DFT results

| crystal | symmetry | theory | result |
|---|---|---|---|
| Ba2PdSe | R-3m | PET-OMat-S (machine-learned potential) | average volume per atom 36.7 Å³ per atom |
| HfScCu | I4mm | MS2 | N(E) within ~0.2 eV of EF 1.371 states/eV per atom; ⟨vF⟩ 2.179 10⁵ m/s |